{"compound": "gaseous NiH(iPr-amd)", "system": "name: (N,N'-diisopropylacetamidinato)hydridonickel", "method": "G0W0@ωB97X-D3(BJ)//ωB97X-D3(BJ)", "remark": "not checked against measurements", "binding energy of occupied level 49, counted from the highest, with levels of like energy grouped [eV]": 26.8, "binding energy of occupied level 50, counted from the highest, with levels of like energy grouped [eV]": 29.1}